First-principles data

With hybrid DFT (HSE06), we obtain for orthorhombic SnGeSe$_2$ in Pmn2$_1$ a computed VBM–CBM gap of 1.1 eV.